Simulation summary

Hf4TiSn3O16 [Immm] was studied in DFT-r2SCAN, where its density equals 7.83 g/cm³, its energy above competing phases equals 43 meV/atom and its cohesive energy equals 6.53 eV/atom. PbGeAsO6 [No. 149] was studied in r2SCAN+rVV10, where its density equals 7.16 g/cm³, its energy above competing phases equals 45 meV/atom, its cohesive energy equals 4.53 eV/atom and its states at Fermi level equals 0.22 per eV per atom. MgP8Te [No. 11] was studied in r2SCAN+rVV10, where its density equals 2.87 g/cm³, its energy above competing phases equals 40 meV/atom and its cohesive energy equals 3.44 eV/atom. CaNd2NS2 [No. 164] was studied in DFT-r2SCAN, where its density equals 5.36 g/cm³, its energy above competing phases equals 16 meV/atom and its states at Fermi level equals 0.22 per eV per atom. K4CuIn5Se10 [No. 9] was studied in r2SCAN+rVV10, where its density equals 4.68 g/cm³, its energy above competing phases equals 40 meV/atom and its cohesive energy equals 3.36 eV/atom. Sm3InS [No. 62] was studied in r2SCAN+rVV10, where its density equals 7.13 g/cm³, its energy above competing phases equals 20 meV/atom and its states at Fermi level equals 0.61 per eV per atom. Au5CdSi [Cmcm] was studied in DFT-r2SCAN, where its density equals 14.83 g/cm³, its energy above competing phases equals 104 meV/atom, its cohesive energy equals 3.26 eV/atom and its states at Fermi level equals 0.28 per eV per atom. Within r2SCAN+rVV10, (H3O)NO3 [No. 33] is found to have a density of 1.94 g/cm³, an energy above competing phases of -13 meV/atom and a cohesive energy of 3.64 eV/atom. As measured, (H3O)NO3 (Pna21) has a density of 1.764 g/cm³ (solid, 194 K). Within DFT-r2SCAN, Li4CaC18As [No. 156] is found to have a density of 2.44 g/cm³, an energy above competing phases of 16 meV/atom, a cohesive energy of 6.34 eV/atom and a states at Fermi level of 0.14 per eV per atom. Within r2SCAN+rVV10, K2Mg3Te4 [Cm] is found to have a density of 3.49 g/cm³ and a cohesive energy of 3.05 eV/atom. Na2Zn17 [No. 166] was studied in DFT-PBEsol, where its density equals 6.53 g/cm³ and its states at Fermi level equals 0.27 per eV per atom. Within DFT-r2SCAN, VAg4Au4 [I4/mmm] is found to have a density of 13.58 g/cm³, a cohesive energy of 3.35 eV/atom and a states at Fermi level of 0.489 per eV per atom.